An O atom (neighbours Ga at 1.95 Å (which has 3 O), Ga at 1.96 Å (5 O), In at 2.06 Å (4 O); 2.37 Å from the defect) at an O vacancy (charge 0; the missing O was bonded to 2 In, 1 Ga and 1 Zn; nearest metals Ga at 1.4 Å, In at 2.0 Å, Zn at 2.5 Å, In at 2.7 Å and Zn at 3.2 Å) in amorphous InGaZnO4 was studied in LAK with a full core hole on r²SCAN geometries (remark: such values missed their lab check; a learned potential made the glass), where its shift of the onset of the O K-edge absorption (relative to the same atom without the defect) equals -1.03 eV and its shift of the centroid of the O K-edge absorption (relative to the same atom without the defect) equals 0.13 eV.